Computed values

reaction SiHCl2I(g) + e⁻ → SiHCl2⁻(g) + I(g)
functional: ωB97M-V//ωB97X-D3(BJ)
remark: not checked against measurements
0 K thermochemical limit for the reaction: 0.69 eV

zinc-blende AlAs, arsenic-site vacancy, charge +3, atom: Al with 3 As at 2.39 Å, 3.1 Å from the defect
functional: r²SCAN ΔSCF
remark: such values missed their lab check, which had only other elements
Al 2p core-electron binding energy shift (ΔCEBE) relative to the pristine lattice: 1.43 eV
initial-state contribution to the Al 2p core-level shift relative to the perfect crystal: 1.46 eV
core-hole screening component of the aluminum 2p XPS chemical shift vs. the defect-free crystal: -0.03 eV

W3CoB3 (space group Cmcm), r2SCAN-relaxed structure, a < b < c
functional: DFT-PBEsol
ballistic conductance per unit area across the (001) plane: 0.515 ×10¹⁵ S/m²
ballistic conductance per unit area across the (100) plane: 0.434 ×10¹⁵ S/m²
ballistic conductance per unit area across the (010) plane: 0.347 ×10¹⁵ S/m²
ballistic conductance per unit area across the (110) plane: 0.429 ×10¹⁵ S/m²
ballistic conductance per unit area across the (101) plane: 0.444 ×10¹⁵ S/m²
ballistic conductance per unit area across the (011) plane: 0.429 ×10¹⁵ S/m²

wurtzite Al0.67Sc0.33N with In on 4.17% of the cation sites, stress-free, one quasi-random Al30Sc16In2N48 cell
functional: DFT (LDA)
remark: the same calculation in r2SCAN+rVV10 missed its lab check
ion-clamped dielectric constant perpendicular to c: 5.45
εzz^∞ (z ∥ c): 5.76

(101) surface of α-cristobalite SiO2 with a single-silanol density of 4.9 nm⁻², C atom (in C9H21HfO3; bonded to H, O and 2 C; one of 3 alike) of the adsorbed product of the step O-H* + Hf(OiPr)4 → O-Hf(OiPr)3* + iPrOH, coverage 0.61 × 10¹⁴ cm⁻²
functional: r²SCAN ΔSCF on r²SCAN+rVV10 geometries
remark: not checked against measurements; the product may have lower forms
core-level C 1s binding-energy shift (relative to C bonded to H, O and 2 C in gaseous Hf(OiPr)4): 0.11 eV
initial-state part of the C 1s shift (relative to C bonded to H, O and 2 C in gaseous Hf(OiPr)4): 0.60 eV
final-state (screening) part of the C 1s shift (relative to C bonded to H, O and 2 C in gaseous Hf(OiPr)4): -0.49 eV

hydroxylated m-ZrO2(-111) with 4.5 bridging OH/nm², inhibitor layer of bis(dimethylamino)dimethylsilane (bound by SiMe2(NMe2)2 + H* → SiC4H12N* + C2H7N), lateral cell area 1.33 nm², 0.8 molecules per square nanometre
functional: r²SCAN+rVV10
average Si-O distance in the surface bonds: 1.61 Å
average N-Zr distance in the surface bonds: 2.56 Å
Bader charge of the largest adsorbed moiety of a molecule, averaged over the molecules: 0.88 e
change in cell dipole moment relative to the uninhibited surface, positive with the positive end outward: 0.40 e Å

β-Si3N4(0001) with 6.0 NH2 and 6.0 NH per nm², band of the C-H stretch of CH2 bonded to C and N (the higher in wavenumber of 2 such; 2 modes per cell) at the reacting site after the step N-H* + Hf(NEtMe)4 → N-Hf(NEtMe)3* + HNEtMe, 1.5 nm² cell
functional: r²SCAN+rVV10
remark: not checked against measurements; the product may have lower forms
infrared intensity I⊥ (per cell, field perpendicular to the surface plane): 7.1 km/mol

carbon-depositing step CCN* → CN* + C* on aluminum-terminated RuAl(100)
functional: harmonic transition-state theory on optB88-vdW//rev-vdW-DF2
remark: the same calculation in rev-vdW-DF2 missed its lab check on barriers
log10(kf/s⁻¹) at 200 °C: -5.5
log10(kf/s⁻¹) at 300 °C: -2.2
log10(kf/s⁻¹) at 400 °C: 0.1
log10 of the reverse rate constant in s⁻¹ at 300 °C, per site at unit coverages: 2.4

aqueous cleavage of the Si-N bond of Si(OSi(OH)3)(OH)2-NHSiH3 (a cluster model of nitride with silica on it) by OH⁻, explicit solvation by 3 further H2O, 1 mol dm⁻³ etchant, by an associative mechanism
functional: ωB97M-V/SMD//B3LYP-D4
remark: this method missed its lab check
electronic energy of the post-reactive complex measured from the reactants at infinite separation: -140.0 kJ mol⁻¹

gaseous CH3CF=CH2⁺, doublet, cation of: 2-fluoropropene
functional: ωB97X-D3(BJ)
Hirshfeld Nα − Nβ for the F atom: 0.09
Hirshfeld Nα − Nβ for the CH3 group: 0.07

gaseous MoCp(CO)2, name: dicarbonyl(cyclopentadienyl)molybdenum
functional: binary-encounter-Bethe (BEB) theory on Hartree-Fock orbitals with an ωB97M-V threshold
remark: not checked against measurements; its ionization threshold is unsure; Hartree-Fock's electronic state may differ from DFT's
total electron-impact ionization cross section Q_ion(8 eV): 0.111 Å²
total electron-impact ionization cross section Q_ion(10 eV): 0.879 Å²
total electron-impact ionization cross section Q_ion(12 eV): 2.21 Å²
total electron-impact ionization cross section Q_ion(15 eV): 4.02 Å²
total electron-impact ionization cross section Q_ion(20 eV): 7.88 Å²
total electron-impact ionization cross section Q_ion(30 eV): 14.2 Å²

CH3C(CH)CH adsorbed on the W(110) surface
functional: rev-vdW-DF2
minimum bond length from adsorbed-species carbon to surface tungsten: 2.15 Å
d_max(C-H) within the adsorbate: 1.14 Å
longest C-C bond length in the adsorbate: 1.50 Å

surface-fluorinated α-Al2O3(0001), 15.3 F nm⁻², ligand transfer F* + AlCl(CH3)2 → Cl* + AlF(CH3)2, which hands Cl to a top Al atom (originally bonded to 3 O and 3 F; already with 2 Cl in place of as many F), 1.37 nm^2 surface supercell
functional: r²SCAN+rVV10
remark: not checked against measurements
E_ads before reaction (negative = bound): -0.41 eV

CaCu2Ge2 (space group I4/mmm), (101) single crystal, transport along [010], fully diffuse surface scattering (p = 0)
functional: r²SCAN + a Boltzmann size-effect model
remark: not checked against measurements; its bulk resistivity comes from a calculation that missed its lab check
295 K resistivity of a square nanowire, 5 nm × 5 nm cross-section: 43.4 micro-ohm cm
295 K resistivity of a square nanowire, 10 nm × 10 nm cross-section: 27.2 micro-ohm cm
295 K resistivity of a square nanowire, 20 nm × 20 nm cross-section: 19.1 micro-ohm cm

amorphous InGaZnO4, O atom (bonded to 1 In, 1 Ga and 1 Zn; 2.85 Å from the defect) at an O vacancy holding one H (charge +1; as H on metal; the missing O was bonded to 3 In and 1 Ga; nearest metals In at 2.1 Å, In at 2.2 Å, Ga at 2.3 Å, In at 2.3 Å and Ga at 3.3 Å)
functional: DFT-r2SCAN
remark: not checked against measurements; a learned potential made the glass; without the cell's charged background, about 0.2 eV higher per unit of positive charge; with the core hole its sign may differ
initial-state O 1s core-level binding energy shift relative to the O average in the defect-free film: -0.21 eV
change in the atom's initial-state O 1s binding energy on introducing the defect: 0.13 eV

hydroxylated MgO(111), with 13.1 bridging OH per nm², surface O atom (bonded to H and 3 Mg, and to Mo of the adsorbate; 0.1 Å above the adsorbate-free surface's top heavy atom; one of 2 alike) beside the adsorbed product of the step O-H* + MoO2Cl2 → O-MoO2Cl* + HCl, coverage 1.09 per nm²
functional: r²SCAN+rVV10
remark: the product may have lower forms
O–H bond length: 0.96 Å
smallest bond length d(O–Mg): 2.07 Å
longest O–Mg bond: 2.19 Å
d(O–Mo_ads): 2.42 Å

NiAl (space group Pm-3m), free-standing 0.74 nm thick (111) film, 9-atomic-layer slab, Al termination on both surfaces, ordered Cl overlayer adsorbed on the upper one at a coverage of 7.1 atoms/nm²
functional: DFT-r2SCAN
relaxed interlayer distance between layers 1 and 2 from the top: 1.046 Å
relaxed interlayer distance between layers 2 and 3 from the top: 0.496 Å
relaxed interlayer distance between layers 3 and 4 from the top: 0.957 Å

Rh (space group Fm-3m), step along [010] on the (100) surface, unreconstructed, monatomic step, from vicinal (701), terrace width 13.2 Å
functional: r²SCAN+rVV10 on rescaled PBEsol geometries
remark: run without spin, though a magnetic state lies lower; such dipoles came out smaller than the few measured ones
step-induced dipole moment μ per edge repeat (μ > 0 lowers the work function): 0.252 D

Si(100)-(2×1), with one Cl on each dimer atom, etch step (*Ge)2SiCl2 + Cl2(g) → (*Ge)SiCl3 + *GeCl (Cl2 breaking the Si-Ge back bond; once the site has reacted with 1 Cl2; Ge in place of three of the site's Si neighbours), 1.18 nm² cell
functional: rev-vdW-DF2//r²SCAN+rVV10
remark: not checked against measurements; includes the strain of a crowded layer
E_ads before reaction (negative = bound): -0.20 eV
energy change from the separated reactants to the product: -2.31 eV

(110) surface of NiF2, reaction Ni(acac)2* → Ni vacancy + Ni(acac)2(g) at a top Ni atom (originally bonded to 5 F), 1.20 nm^2 surface supercell
functional: ωB97M-V//r²SCAN+rVV10
remark: not checked against measurements; another spin state is close in energy; crowded by its periodic images
energy to desorb the etch product: 4.58 eV

gas-phase reaction SbH2Et → SbH3 + C2H4
functional: transition-state theory on r²SCAN-D4//PBE0-D3(BJ)
remark: not checked against measurements
log10 of the HPL rate constant k∞ in s⁻¹ at 200 °C: -11.2
log10 of the HPL rate constant k∞ in s⁻¹ at 300 °C: -6.9
log10 of the HPL rate constant k∞ in s⁻¹ at 400 °C: -3.8

gas-phase reaction Si(NMe2)3(OEt) → SiH(NMe2)3 + MeCHO
functional: transition-state theory on ωB97M(2)//PBE0-D3(BJ)
remark: not checked against measurements
log10 of the HPL rate constant k∞ in s⁻¹ at 200 °C: -20.5
log10 of the HPL rate constant k∞ in s⁻¹ at 300 °C: -14.6
log10 of the HPL rate constant k∞ in s⁻¹ at 400 °C: -10.5

Ir(111): B2* → 2 B*
functional: harmonic transition-state theory on r²SCAN+rVV10//rev-vdW-DF2
remark: the same calculation in rev-vdW-DF2 missed its lab check on barriers
log10(kf/s⁻¹) at 200 °C: 5.2
log10(kf/s⁻¹) at 300 °C: 6.6
log10(kf/s⁻¹) at 400 °C: 7.5
log10 of the reverse rate constant in s⁻¹ at 300 °C, per site at unit coverages: 4.8

an isolated pair of neutral Co and W atoms, lowest electronic state found, relative to the separate atoms
functional: scalar-relativistic MP2
remark: not checked against measurements; lacks spin-orbit coupling, which matters here
interaction potential at an internuclear distance of 1 Å: 125.5 eV
interaction potential at an internuclear distance of 1.1 Å: 71.35 eV
interaction potential at an internuclear distance of 1.2 Å: 38.91 eV

conversion of [MoO2(H3SiO4)(OH)(H2O)2] to [MoO2(H3SiO4)2(H2O)2] in water with uptake of H4SiO4 and release of H2O, ligand, in any protonation state: silicate
functional: ωB97M-V/SMD//B3LYP-D4 with 12 explicit outer waters
remark: not checked against measurements, and ωB97M-V/SMD's mean absolute error on binding constants is 1.8 log units
common logarithm of the reaction equilibrium constant at 25 °C: -0.3
standard Gibbs free energy of reaction at 25 °C: 1.6 kJ mol⁻¹

an adatom of H on free-standing monolayer 2H-WTe2
functional: r²SCAN+rVV10
thermodynamically stable charge state with the Fermi level at mid-gap: 1 e

Sc-substituted m-phase HfO2 (P21/c) with a Sc cation fraction of 12.5% and a compensating O-vacancy fraction of 3.12%, σ = 0, single SQS configuration, Hf28Sc4O62
functional: r²SCAN+rVV10
Z*(Sc), mean: 3.86 e
Z*(Hf), mean: 5.07 e
Z*(O), mean: -2.54 e

α-GeTe (space group R3m), chromium interstitial
functional: DFT-HSE06
remark: a lower state may be missing; a further charge may be stable; this method missed its lab check
lowest charge state that is stable: 0.00 e

Lu5Si3C (space group P63/mcm), r2SCAN structure
functional: r²SCAN + Boltzmann transport with a constant mean free path
remark: not checked against measurements
transverse orbital magnetoresistance ratio averaged over three axes for field times mean free path of 100 T nm: 2.2 %
transverse orbital magnetoresistance ratio averaged over three axes for field times mean free path of 1000 T nm: 44 %
longitudinal orbital MR (three-axis average, field × mean free path = 100 T nm): 1.1 %
longitudinal orbital MR (three-axis average, field × mean free path = 1000 T nm): 17 %

TiN (space group Fm-3m), free-standing 0.85 nm thick (100) film, thickness of 4 atomic planes
functional: PBEsol on rescaled r²SCAN geometries
remark: not checked against measurements
energy ΔE above the bulk crystalline phase (T = 0 K): 0.214 eV/atom
(E − E_bulk)/A at 0 K (A the nominal surface area): 1.55 J m-2

metal–ferroelectric–metal stack (P4mm KNbO3 (001) film, TiC (001) electrodes, short-circuited), 16 cation planes thick, ending in NbO2 below and KO above, rock-salt TiC strained to fit the film, abrupt single-domain model, at the top electrode
functional: LDA on r²SCAN+rVV10 geometries
remark: the same calculation in r2SCAN+rVV10 missed its lab check; the electrode is strained by up to 8.1%; sensitive to the k-mesh; carriers spilled into the film in r2SCAN+rVV10, so barriers and fields reflect a pinned band edge, not the interface; includes any change in the interface's bonding
ΔφBn on switching P from pointing toward the electrode to pointing away from it: 0.58 eV

substitutional F at the O site in a-InGaZnO with In:Ga:Zn = 4:2:3, on O site, pre-defect bond distances to Ga/Zn/In = 1.80/1.89/2.14 Å
functional: DD-PBE0
remark: a learned potential made the glass; not checked against measurements; one site in one model
reaction energy for filling the oxygen vacancy with ½F2 (charge state 0 → +1, Fermi level at the CBM, negative if favorable): -3.77 eV
reaction energy for filling the oxygen vacancy with ½F2 (charge state +2 → +1, Fermi level at the CBM, negative if favorable): -4.62 eV